Calculated properties

| formula | case | theory | remark | Arrhenius parameter E_a of molecular desorption at 250 °C [eV] | log10 k_des (k_des in s⁻¹) for desorption of the intact molecule at 150 °C | log10 k_des (k_des in s⁻¹) for desorption of the intact molecule at 250 °C | log10 k_des (k_des in s⁻¹) for desorption of the intact molecule at 350 °C |
|---|---|---|---|---|---|---|---|
| monoclinic HfO2(-111) hydroxylated to 2.3 OH/nm² at terminal sites and 2.3 OH/nm² at bridging sites | HfCl4 adsorbed on a full inhibitor layer of butanethiol (bound by BuSH + OH* → C4H9S* + H2O; 3.8 per nm²), 1.31 nm² cell | transition-state theory on rev-vdW-DF2//r2SCAN+rVV10 | not checked against measurements; it binds more strongly between the inhibitors; rates may be too high at low temperature; with estimated vibrations | 0.73 | 9.7 | 11.4 | 12.5 |